Computed values

We ran LDA on tetragonal CsCuVN₂ [P-4m2] (remark: doubtful) and found that its largest local magnetic moment (spin contribution) is 0.001 Bohr magnetons.

We ran mBJ on tetragonal FeF₂ [P4₂/mnm] and found that its largest local magnetic moment (spin contribution) is 3.769 Bohr magnetons. As measured, it has an ordered moment of 4 μB (for Fe, 23 K).

We ran PBE+U on monoclinic LiAg₂FeF₆ [P2₁/c] and found that its largest local magnetic moment (spin contribution) is 4.420 Bohr magnetons.

We ran LDA on tetragonal Ca₂TiMnO₆ [P4/mmm] and found that its largest local magnetic moment (spin contribution) is 2.256 Bohr magnetons.